Simulation summary

* Al<sub>3</sub>B<sub>2</sub>P<sub>3</sub>As<sub>2</sub> (space group R3m, no. 160), +1.5% biaxial strain in the (0001) plane: r2SCAN energy relative to the unstrained cell 5.044 meV/atom, mean in-plane stress, positive in tension 2.949 GPa
* full-Heusler NbFe2Al (space group Fm-3m), -1% biaxial strain in the (110) plane: SevenNet-l3i5 (machine-learned potential) energy relative to the unstrained cell 2.724 meV/atom, mean in-plane stress, positive in tension -3.410 GPa
* rock-salt PbSe (space group Fm-3m), +1.8% shear strain between [001] and [110]: GFN1-xTB (tight binding) energy relative to the unstrained cell 0.478 meV/atom, shear stress 0.333 GPa
* KLi<sub>2</sub>F<sub>3</sub> (space group Immm, no. 71), +0.8% biaxial strain in the (010) plane: PET-MAD-S 1.6 (machine-learned potential) energy relative to the unstrained cell 0.365 meV/atom, mean in-plane stress, positive in tension 0.639 GPa
* As<sub>4</sub>S<sub>3</sub>O (space group P1, no. 1), +3% biaxial strain in the (001) plane, other dimensions held: LDA energy relative to the unstrained cell 11.42 meV/atom, mean in-plane stress, positive in tension 2.847 GPa
* KAuC<sub>2</sub> (space group P4<sub>2</sub>/mmc, no. 131), +1.2% biaxial strain in the (001) plane: PET-OMat-S (machine-learned potential) energy relative to the unstrained cell 4.468 meV/atom, mean in-plane stress, positive in tension 2.221 GPa
* NiO<sub>2</sub> (space group P6<sub>3</sub>mc, no. 186), +1.5% biaxial strain in the (0001) plane, other dimensions held: vdW-DF-cx (remark: doubtful: it relaxed to a cell whose proportions differ from the given one's by over 8%) energy relative to the unstrained cell 6.189 meV/atom, mean in-plane stress, positive in tension 6.495 GPa
* Ti<sub>2</sub>Pt<sub>2</sub>GeSi (space group P-4m2, no. 115), +2.4% biaxial strain in the (001) plane: PBEsol energy relative to the unstrained cell 11.77 meV/atom, mean in-plane stress, positive in tension 4.810 GPa
* Ga4AlSb5 (space group Imm2), +6.75% shear strain between [001] and [010]: MACE-MPA-0 (machine-learned potential) energy relative to the unstrained cell 14.98 meV/atom, shear stress 2.360 GPa
* Al3P2As (space group I-4m2), +0.5% biaxial strain in the (110) plane: PBEsol energy relative to the unstrained cell 0.368 meV/atom, mean in-plane stress, positive in tension 0.585 GPa
* Be2SSe (space group P-4m2), +1.6% uniaxial strain along [110]: PBEsol energy relative to the unstrained cell 1.263 meV/atom, uniaxial stress, positive in tension 1.803 GPa
* L12 Fe<sub>3</sub>Ge, -3% uniaxial strain along [111], other dimensions held: PBEsol (remark: doubtful) energy relative to the unstrained cell 12.76 meV/atom
* CoNiAgIr (space group Pmm2, no. 25), -1% uniaxial strain along [010]: SevenNet-l3i5 (machine-learned potential) energy relative to the unstrained cell 0.959 meV/atom, uniaxial stress, positive in tension -2.225 GPa
* NaLuO<sub>2</sub> (space group P6<sub>3</sub>/mmc, no. 194), +1% uniaxial strain along [1-100]: PET-OMAD-S (machine-learned potential) energy relative to the unstrained cell 1.168 meV/atom, uniaxial stress, positive in tension 2.720 GPa
* CsPbTlCl6 (space group P312), +2% biaxial strain in the (11-20) plane: LDA (remark: doubtful: it relaxed to a cell whose proportions differ from the given one's by over 8%) energy relative to the unstrained cell 0.251 meV/atom, mean in-plane stress, positive in tension 0.058 GPa
* CdZn<sub>3</sub>W<sub>4</sub>O<sub>16</sub> (space group P2, no. 3), +1% biaxial strain in the (100) plane: PET-MAD-S 1.6 (machine-learned potential) energy relative to the unstrained cell 1.328 meV/atom, mean in-plane stress, positive in tension 1.782 GPa